DFT results

RbBa2CrBr8 (P2/m) / r2SCAN+U+rVV10 / average on-site plus induced spin moment μs per Cr: 3 μB
Ni5Mg3O8 (R-3m) / r2SCAN+U / ratio of bulk to shear moduli (K/G): 1.64 / longitudinal wave speed cL: 7.91 km s⁻¹ / transverse speed of sound: 4.59 km s⁻¹ / vm: 5.09 km s⁻¹ / Debye temperature TD: 722 K / glass limit of κ_lat: 2.2 W/m·K
MgAg12Al6 (R-3) / r2SCAN / unscreened intraband plasma energy: 5.56 eV / lowest unscreened intraband plasma energy over electric-field directions: 5.34 eV / ħω of the lowest plasmon: 9.32 eV / localised surface plasmon Q factor (−ε1/ε2) for 633 nm light: 0.85 / solar absorptance at zero transmittance: 24 % / fraction of daylight transmitted by a 10-nm-thick film: 23 %
CaCo3 (R-3m) / r2SCAN / ΔEf: 0.12 eV/atom